Calculated properties

| formula | space group | case | method | WF [eV] |
|---|---|---|---|---|
| intermetallic Mg5HfAu6 | C2/m, monoclinic | (100) facet, 13.9 Å film | DFT (PBEsol) | 4.14 |
| intermetallic Ba4Mg3 | I4/mmm, tetragonal | (101) facet, 12.5 Å film | r2SCAN meta-GGA | 2.47 |